DFT results

[SG4] Zr5AlSn3 in P6_3/mcm: density of states within about 0.4 eV of the Fermi level = 0.670 states/eV per atom
[DFT (LDA)] Au7Ag5 in C2/m, Pt substituting for Ag (next to 5 Ag and 7 Au), 1 in 15: density of states within about 0.4 eV of the Fermi level = 0.261 states/eV per atom
[DFT (r2SCAN)] epsilon-iron: density of states within about 0.4 eV of the Fermi level = 1.220 states/eV per atom
[DFT (PBEsol)] YbNiSb in F-43m, neutral Yb-on-Ni antisite, 24-atom cell (remark: doubtful): density of states within about 0.4 eV of the Fermi level = 4.700 states/eV per atom, net spin moment of the cell = 1.557 μB
[DFT (r2SCAN)] ordered Hg0.5Zn0.5Se0.125S0.125Te0.75 in P1: theoretical band gap = 0.21 eV
[TM] RhCuSe4(100) surface in P2/m, thickness t = 19.2 Å: density of states within about 0.2 eV of the Fermi level = 0.469 states/eV per atom
[DFT (r2SCAN)] Ti5GeSb2 in I4/mcm, (101) surface, 4.6 Å film: mean distance to the nearest neighbour = 2.657 Å, distance between the film's outermost nuclei = 3.353 Å, shortest distance between two atoms = 2.569 Å
[vdW-DF-cx] MgLa2Y(100) surface in I-4m2, thickness t = 12.3 Å: work function = 2.20 eV
[DFT (r2SCAN)] Nb4VC2N3 in P3m1, cobalt atom occupying a vanadium lattice site (Co_V), sublattice concentration 1/4: substitution energy = 2.32 eV
[r2SCAN+SOC] MgAgBi(110) surface in F-43m, thickness t = 7.0 Å: work function = 4.13 eV
[WC] CsSnSb in C2/m, (110) surface, 8.4 Å film: ionization potential = 3.49 eV
[hybrid DFT (HSE06)] aluminum monoxycarbide in I-42d, neutral hydrogen interstitial (H_i), 32-atom supercell (remark: doubtful): net spin moment of the cell = 0.250 μB, largest spin moment on one atom = 0.004 μB